We ran DFT (r2SCAN) on ScLi4F7 [F-43m] and found that its Bader partial charge averaged over Li sites is 0.91 e, its Bader partial charge averaged over Sc sites is 2.27 e and its Bader partial charge averaged over F sites is -0.84 e.